[PBEsol] Cd1 O6 Sn1 Ti1 Zn1 [R3]: mixing energy relative to Cd2TiSnO6 and Zn2TiSnO6 in the R3 structure = 2.898 meV atom⁻¹